## methylated amorphous SiO2 (a model of SiOCH), with 2.8 Si-CH3 and 1.4 OH per nm², tris(acetylacetonato)iridium adsorbed on a full inhibitor layer of (dimethylamino)trimethylsilane (bound by SiMe3(NMe2) + H* → SiC3H9* + C2H7N; 0.7 per nm²), 1.45 nm² cell
r²SCAN+rVV10 results
remark: crowded by its periodic images; one patch of a glass that a learned potential made; the slab may have a lower form
closest approach of the molecule's H to any surface O atom: 2.39 angstrom
vertical distance of the precursor's Ir above the undisturbed layer's highest heavy atom: 0.2 angstrom
net molecular charge in the adsorbed state (Bader partitioning): 0.01 e